Simulation summary

Compound; Space group; Functional; Result
Mn2Fe3V(PO4)6; R3; r²SCAN+U; net magnetization 0.13 T
Ba6SbSe4; #63; r²SCAN+rVV10; "net magnetization 0.027 T; Fermi-level spin polarization 42 %"